1. Sn₃Sb₄ (C2/m), Bi-on-Sn substitution (site 1 of 3), 1 in every 18 substituted: r2SCAN meta-GGA D(E) averaged from about 0.4 eV below to about 0.4 eV above E_F 0.379 states/eV per atom